crystal  space group  functional  remark  formation energy [eV per atom]  experimental value
In3GaAl4As8  Pm  PBEsol  -  -0.31  -
Sc3Ir2Cu  Cmmm  HSE06  doubtful: it includes the strain energy of another functional's geometry  -0.92  -
ordered Ba$_{0.5}$Sr$_{0.5}$PdPb$_3$  Amm2  rMS-RPBEl  doubtful: it includes the strain energy of another functional's geometry  -0.47  -
ZrTiO4  P-421m  MACE-MPA-0 (machine-learned potential)  -  -3.30  ZrTiO4 (Pbcn): formation enthalpy = -2024.1 kJ/mol (298 K)
Al$_2$AgNaSe$_4$  I$\bar{4}$  HSE06  -  -0.97  -
BaSrIrBiO6  P1  MACE-MPA-0 (machine-learned potential)  -  -1.88  -
AlPt$_8$  I4/mmm  HSE06  doubtful: it includes the strain energy of another functional's geometry  -0.40  -
ordered Hf$_{0.5}$Ti$_{0.5}$GeSe$_4$  I$\bar{4}$  PET-MAD-S 1.6 (machine-learned potential)  -  -0.62  -
NiMn$_2$Cr  P4/mmm  optB88-vdW  doubtful: it includes the strain energy of another functional's geometry  0.02  -
PtNi$_4$Rh$_3$Ag  Cm  PET-OMat-S (machine-learned potential)  -  0.11  -
In5SnSb3Te  P1  PET-OMat-S (machine-learned potential)  -  -0.13  -
BaRhPtIn2  P4/nmm  PET-OMat-S (machine-learned potential)  -  -0.56  -
FeCo4  R-3m  SevenNet-l3i5 (machine-learned potential)  -  0.00  -
Sn$_4$Cu$_6$Pd$_5$Co  Fmmm  PBEsol  -  -0.22  -
Mg2ZnN2  C2/m  MACE-MPA-0 (machine-learned potential)  doubtful: it relaxed to a cell whose proportions differ from the given one's by over 8%  -0.50  -
NbCl4  C2/m  LDA  doubtful: it includes the strain energy of another functional's geometry  -1.55  formation enthalpy = -1.44 eV/atom (298 K)
RhLiNaKH$_6$  F$\bar{4}$3m  RPA@r2SCAN  doubtful: it includes the strain energy of another functional's geometry  -0.35  -
Co$_2$WNb$_2$Ti  I4mm  HSE06  doubtful: it includes the strain energy of another functional's geometry  0.15  -
NiCoFe$_{10}$  P$\bar{1}$  TM  doubtful: it includes the strain energy of another functional's geometry  -0.01  -
InKH  R$\bar{3}$m  r2SCAN  doubtful: it includes the strain energy of another functional's geometry  -0.27  -
AgPtPdIrO$_6$  R3  HSE06  -  -0.21  -
Si2Sb2Te3S3  P1  PBEsol+D3(BJ)  doubtful: it includes the strain energy of another functional's geometry  -0.26  -
ordered Zr$_{0.5}$Ti$_{1.5}$CuAu$_3$  I4mm  PET-OMat-S (machine-learned potential)  -  -0.41  -
ordered Ta$_{0.75}$Nb$_{0.25}$Pd$_2$  Immm  LDA  doubtful: it includes the strain energy of another functional's geometry  -0.44  -